Computed values

Compound & Space group & Case & Method & Length of the most stretched Zn–O bond at 12.5% tensile strain [Å] & Length of the most stretched Zn–O bond at 15% tensile strain [Å] & Length of the most stretched Zn–O bond at 15.6% tensile strain [Å] & Length of the most stretched Zn–O bond at 16.2% tensile strain [Å] & Length of the most stretched Zn–O bond at 17.5% tensile strain [Å] \\
\hline
ZnO & P63mc & wurtzite structure, under a constant hydrostatic tension of 2 GPa, in tension along [0001], other stresses relaxed, stress and strain counted from the hydrostatic state & r²SCAN & 2.105 & 2.180 & 2.212 & 2.240 & 2.593 \\